- Al_Zn with added H near the a-Al2O3/a-InGaZn4O7 interface, 2.3 Å into the amorphous InGaZn4O7 from interface 1: HISS (remark: one site in one model; shallow levels aren't counted) equilibrium charge state over the entire bandgap of amorphous InGaZn4O7 2 e
- O vacancy in the vicinity of the a-InGaZn4O7/a-HfO2 interface, 5.4 Å into the amorphous HfO2 from interface 1, at a site bonded to 3 Hf: HISS (remark: one site in one model; shallow levels aren't counted; the defect moves or rebonds away from this site; a lower structure may be missing) equilibrium charge state over the entire bandgap of amorphous InGaZn4O7 2 e